Simulation summary

Formula & System & Method & Remark & Ti 2p3/2 BE (vs. E_vac of the adsorbate-free surface, one-point calibration to experiment) [eV] \\
\hline
hydroxylated anatase TiO2(001) slab with 4.7 terminally bound OH per nm² of surface & surface Ti atom (bonded to 5 O, and to I of the adsorbate; 1.5 Å below the adsorbate-free surface's top heavy atom) beside reacted SiH2I2 (split into H2ISi (on O) and I (on Ti)), surface coverage 0.78 nm⁻² & HSE06 ΔSCF on r2SCAN+rVV10 geometries & its lab check passed, but had no case like this; the real surface's full reconstruction is left out; its calibration, in a metal, may not carry over; other products may be lower; less sure for a transition metal in a compound & 463.30 \\